Calculated properties

crystal & symmetry & case & method & result \\
\hline
IrNi$_{2}$Si$_{8}$Ti & Cmmm & - & GGA-PBEsol & D$_{calc}$ 5.670 g/cm³; mean nearest-neighbour distance 2.359 angstrom; a-axis lattice constant 7.102 angstrom; b 12.90 angstrom; c-axis lattice parameter 3.721 angstrom; average distance from the Ir site to its 8 nearest neighbors 2.528 angstrom \\
ordered InGa$_{0.5}$Al$_{0.5}$O$_3$ & Cm & uniaxial [010] strain of -1% & HSE06@PBE & calculated E$_{g}$^dir 3.195 eV \\
MoTe$_{6}$W$_{2}$ & - & sheet & GLLB-SC & hole effective mass (harmonic mean over directions) 0.490 m_e \\
Zn4SeTe3 & Pmm2 & - & PBEsol+D3(BJ) & volume 25.6 A^3/atom \\